Calculated properties

| Formula | Case | Functional | Remark | C-13 A_iso for the atom with the most unpaired spin in the +1 charge state [MHz] |
|---|---|---|---|---|
| a Si vacancy near the interface of SiO2 on the polar faces of 4H-SiC (model 3) | 5.8 Å into the 4H-SiC from interface 1, the Si face, (0001), of 4H-SiC against SiO2, at a site bonded to 4 C | HSE06 | one site in one model; the defect moves or rebonds away from this site; this method missed its lab check | 122.4 |